First-principles data

r²SCAN with semicore states run on non-crystalline In–Ga–Zn oxide with [In]:[Ga]:[Zn] = 2:1:1, In atom (bonded to 6 O at 2.08 to 2.26 Å), melt-quench model no. 2, without defects (remark: such values missed their lab check, which had only other elements; a learned potential made the glass) finished: ¹¹⁵In nuclear quadrupole coupling constant (C_Q) = 192 MHz
LAK on r²SCAN geometries run on non-crystalline In–Ga–Zn oxide with [In]:[Ga]:[Zn] = 3:1:2, In atom (bonded to 5 O; 2.65 Å from the defect) at interstitial H (charge -1; as a hydroxyl; nearest metals In at 2.6 Å, In at 2.7 Å, In at 3.0 Å, In at 3.0 Å and In at 3.1 Å) (remark: such values missed their lab check, which had only other elements; a learned potential made the glass; the structure isn't a minimum in HSE06; it may ionize in a larger cell; metals trap two of the electrons, and in HSE06 such forms are almost never as stable as charge +1; includes a lasting rearrangement of the glass) finished: ¹¹⁵In nuclear quadrupole coupling constant (C_Q) = 195 MHz